Computed values

r²SCAN gives a Ga atom (bonded to 3 O and 2 H; to 4 O without the defect; 1.69 Å from the defect) at an O vacancy holding two H (charge 0; as two H on metals; the missing O was bonded to 2 Ga and 1 Zn; nearest metals Ga at 1.7 Å, Ga at 1.9 Å, Zn at 2.0 Å, Zn at 3.8 Å and In at 3.9 Å) in am-InGaZnO4 (remark: not checked against measurements; a learned potential made the glass; with the core hole its sign may differ) an initial-state Ga 1s binding-energy shift (relative to its element's mean in the defect-free film) of 0.68 eV and an initial-state Ga 1s binding-energy shift (relative to the same atom without the defect) of 0.57 eV.